Calculated properties

α-cristobalite SiO2(101) with 4.9 single silanols per nm², band of the C-C stretch of CH bonded to two C and Ru (mixed with the bend of CH bonded to two C and Ru; the higher in wavenumber of 2 such; 2 modes per cell) at the reacting site after the step O-H* + RuCp2 → O-Ru(C5H5)* + CpH, 1.6 nm² cell
functional: r²SCAN+rVV10
remark: such values missed their lab check in r2SCAN+rVV10; the product may have lower forms
harmonic wavenumber (intensity-weighted mean): 1370 cm-1
harmonic wavenumber with D in place of H: 1343 cm-1